First-principles data

Q: What does PBEsol ΔSCF on r2SCAN+rVV10 geometries give for a Cl atom (bonded to Cl, and to O and Hf of the surface) of intact adsorbed Cl2 on clean (001) face of HfO₂ in the monoclinic phase (at a coverage of 0.95/nm²) (remark: its lab check passed, but had no case like this; the surface is metastable, as it has a lower form; partly dissociated, with a bond stretched by over 18%; at best metastable, as a reacted form is lower; a bond of the surface opens; less sure, as electrons probably drifted into a level that the hole pulls down)?
A: The Cl 2p3/2 binding energy (referenced to the vacuum level of the adsorbate-free surface, calibrated to one measured line) is 206.47 eV.